First-principles data

[LAK on r2SCAN geometries] amorphous InGaZnO4 of low density (4.75 g/cm³), O atom (bonded to 1 In, 1 Ga and 1 Zn; 2.81 Å from the defect) at interstitial H (charge -1; as H on metal; nearest metals Zn at 1.6 Å, Zn at 1.7 Å, Ga at 3.7 Å, In at 3.8 Å and Zn at 3.9 Å) (remark: such values missed their lab check; a learned potential made the glass; usually not the lowest form at this charge; includes a lasting rearrangement of the glass): ¹⁷O NMR quadrupolar coupling parameter C_Q = 4.37 MHz
[HSE06 on r2SCAN geometries] amorphous In-Ga-O with In:Ga = 2:1, O atom (bonded to 3 In and 1 Ga; 3.37 Å from the defect) at an O vacancy (charge 0; the missing O was bonded to 3 In and 1 Ga; nearest metals In at 1.7 Å, In at 2.0 Å, Ga at 2.2 Å, In at 2.7 Å and Ga at 3.3 Å) (remark: such values missed their lab check; a learned potential made the glass; includes a lasting rearrangement of the glass): ¹⁷O NMR quadrupolar coupling parameter C_Q = 2.32 MHz
[LAK on r2SCAN geometries] amorphous In-Ga-O with In:Ga = 1:2, O atom (bonded to 1 In and 3 Ga; to 1 In and 2 Ga without the defect; 2.38 Å from the defect) at an O vacancy holding one H (charge -1; as H on metal; the missing O was bonded to 4 Ga; nearest metals Ga at 1.7 Å, Ga at 2.0 Å, Ga at 2.2 Å, Ga at 2.2 Å and Ga at 3.3 Å) (remark: such values missed their lab check; a learned potential made the glass; it may ionize in a larger cell; metals trap two of the electrons, and in HSE06 such forms are almost never as stable as charge +1): ¹⁷O NMR quadrupolar coupling parameter C_Q = -2.88 MHz
[HSE06 on r2SCAN geometries] amorphous In-Zn-O with In:Zn = 5:1, O atom (bonded to 3 In and 1 Zn; 3.18 Å from the defect) at an O vacancy (charge 0; the missing O was bonded to 4 In; nearest metals In at 1.8 Å, In at 2.0 Å, In at 2.8 Å, In at 2.8 Å and In at 3.7 Å) (remark: such values missed their lab check; a learned potential made the glass; the structure isn't a minimum in HSE06; it may ionize in a larger cell; includes a lasting rearrangement of the glass): ¹⁷O NMR quadrupolar coupling parameter C_Q = -2.97 MHz
[HSE06 on r2SCAN geometries] amorphous In-Ga-Zn oxide (In:Ga:Zn = 1:1:2), O atom (bonded to 2 In and 2 Ga at 1.85 to 2.23 Å), defect-free, quenched sample 6 (remark: such values missed their lab check; a learned potential made the glass): ¹⁷O NMR quadrupolar coupling parameter C_Q = -1.25 MHz
[r2SCAN] amorphous In-Zn-O with In:Zn = 1:1, O atom (bonded to 1 In and 2 Zn; 2.82 Å from the defect) at an O vacancy holding two H (charge 0; as two H on metals; the missing O was bonded to 2 In and 1 Zn; nearest metals Zn at 1.9 Å, In at 2.0 Å, In at 2.1 Å, In at 3.1 Å and In at 3.4 Å) (remark: such values missed their lab check; a learned potential made the glass; includes a lasting rearrangement of the glass): ¹⁷O NMR quadrupolar coupling parameter C_Q = 3.85 MHz, quadrupolar asymmetry parameter η_Q = 0.06
[HSE06 on r2SCAN geometries] amorphous phase of In-Ga-Zn-O with 4:1:1 cation stoichiometry, O atom (bonded to 3 In at 2.10 to 2.15 Å), no defects, quench #1 (remark: such values missed their lab check; a learned potential made the glass): ¹⁷O NMR quadrupolar coupling parameter C_Q = 5.88 MHz
[LAK on r2SCAN geometries] amorphous In-Ga-Zn oxide (In:Ga:Zn = 2:1:2), O atom (bonded to 2 In, 1 Ga and 1 Zn; 3.92 Å from the defect) at an O vacancy (charge 0; the missing O was bonded to 3 In and 1 Ga; nearest metals Ga at 1.8 Å, In at 2.0 Å, In at 2.4 Å, In at 2.5 Å and Ga at 3.5 Å) (remark: such values missed their lab check; a learned potential made the glass; the sign means little, as η is near 1): ¹⁷O NMR quadrupolar coupling parameter C_Q = 0.97 MHz